{"formula": "low-density amorphous InGaZnO4 (5.24 g/cm³)", "case": "Ga atom (bonded to 4 O; 3.01 Å from the defect) at an O vacancy holding one H (charge +1; as H on metal; the missing O was bonded to 1 Ga and 2 Zn; nearest metals Ga at 1.9 Å, Zn at 2.1 Å, Zn at 2.2 Å, Zn at 3.0 Å and Ga at 3.0 Å)", "xc": "HSE06 on r2SCAN geometries", "remark": "such values missed their lab check; a learned potential made the glass; includes a lasting rearrangement of the glass; the sign means little, as η is near 1", "C_Q (e²qQ/h) of ⁷¹Ga [MHz]": 15.3}